Calculated properties

Calculations on the complex formed by a substitutional Al impurity at the Hf site and a substitutional Al impurity at the Hf site in HfO2 (hafnium(IV) oxide) (space group #29) with HSE06 yield a pairing energy for Al_Hf^{-1} + Al_Hf^{-1} -> (Al_Hf-Al_Hf)^{-2} (positive means attraction) of 0.13 eV.